First-principles data

| formula | space group | theory | remark | calculated band-gap energy [eV] |
|---|---|---|---|---|
| TcICl₃ | Cc | HSE | - | 1.93 |
| Ca6HfO8 | Fm-3m | r²SCAN | - | 4.70 |
| Rh5GeB2 | Immm | r²SCAN | - | 0.00 |
| PrAcS3 | Pnma | r2SCAN+rVV10 | 4f levels left out | 1.39 |
| CsZn₄Sb₃ | P4/mmm | r2SCAN+rVV10 | - | 0.00 |
| AgAuH₂F₈ | C2/m | r2SCAN+rVV10 | - | 0.89 |
| SrZnGe | P-6m2 | HSE | - | 0.00 |
| Na₂TlCu₂Cl₆ | P-1 | HSE | - | 0.16 |
| Ni₃Sb₂Te₂ | Cm | r²SCAN | - | 0.00 |
| PbFe₂F₈ | I-42m | HSE | - | 4.18 |
| MgSb₄Se₇ | C2/m | HSE | - | 0.73 |
| Cs₂GeP₂ | Ibam | HSE | - | 1.91 |
| Ti₆InSb | Amm2 | r²SCAN | - | 0.00 |
| Ge(PO₄)F | Pnma | HSE | - | 5.47 |
| MnFePt2 | P4/mmm | r²SCAN | - | 0.00 |
| KLiPuBr₅ | C2/c | HSE | - | 3.32 |